ωB97X-D3(BJ) predicts that the gas-phase ligand exchange Ir(CH2CHCHCH2)Cp + Al(CH3)3 → Ir(CH2CHCHCH2)(CH3) + Al(CH3)2Cp has a length of the reacting Ir–C bond in the first reactant of 2.19 Å, a Mayer's bond order for the reacting iridium-carbon bond in the first-listed reactant of 2.16, a Hirshfeld stockholder charge of the first reactant's iridium atom of 0.15 e, a second reactant's reacting Al–C bond length of 1.96 Å, a Mayer bond order in reactant 2 of the Al–C bond involved in the reaction of 1.05 and a net atomic charge of Al in the second reactant from Hirshfeld analysis of 0.59 e. ωB97X-D3(BJ) predicts that the transition state of the gas-phase protolysis Ir(CH2CHCHCH2)Cp + HCl → Ir(CH2CHCHCH2)Cl + CpH (singlet path) has a d(Ir–C) of the breaking bond of 2.27 Å, a MBO of the breaking Ir–C bond of 0.98, a d(H–Cl) of the breaking bond of 1.43 Å, a MBO of the breaking H–Cl bond of 0.64, a forming Ir–Cl bond length of 2.45 Å and a Mayer bond order between the bond-forming Ir and Cl atoms of 0.42.